DFT results

crystal  symmetry  case  theory  remark  substitution energy [eV]
Ba2AgAu4Sb3  #21  Zn_Au defect (site 3 of 3), site fraction 1/12  HSE06  -  0.40
Hf2Ni12P7  #174  Zr_Hf defect (18-fold site), site fraction 1/4  PBEsol  -  -0.44
Ga2Al2As3Sb  #156  Si_Al defect (site 2 of 2), site fraction 1/8  rVV10  doubtful: it includes the strain energy of another functional's geometry  1.63
Ag3AsO4 (silver orthoarsenate)  #218  Co_As defect, site fraction 1/4  PBEsol  doubtful  2.85
TaMn2Si  #225  Zn_Si defect, site fraction 1/8  PBEsol  -  1.90
Mn2Ge  #194  Pt_Mn defect (11-fold site), site fraction 1/24  PBEsol  -  -0.18
SrZnF4  C2/c  Lu substituting for Sr, 1 in 4  PBEsol+D3  doubtful: it includes the strain energy of another functional's geometry  1.02
Zr3Mo3N4  #155  W_Zr defect, site fraction 1/12  HSE06  -  2.52
WCl4 (tungsten(IV) chloride)  #12  Br_Cl defect (site 1 of 3), site fraction 1/24  r2SCAN+rVV10  -  0.41
TiAu2  #139  Rh_Ti defect, site fraction 1/9  MS0  doubtful: it includes the strain energy of another functional's geometry  2.41
Pb3Sn3SeTe5  #10  Al_Pb defect (next to 6 Te), site fraction 1/6  PBEsol  -  0.53
NbPd14Ag  #123  Pt_Pd defect (site 1 of 5), site fraction 1/28  vdW-DF2  doubtful: it includes the strain energy of another functional's geometry  -0.04